{"compound": "monoclinic YHSe2", "space_group": "P2_1/m, #11", "method": "HSE06+D3", "calculated band gap [eV]": 2.61}
{"compound": "rhombohedral In3Ga2B2P7", "space_group": "R3m, #160", "method": "GFN1-xTB (tight binding)", "average volume per atom [Å^3/atom]": 21.1}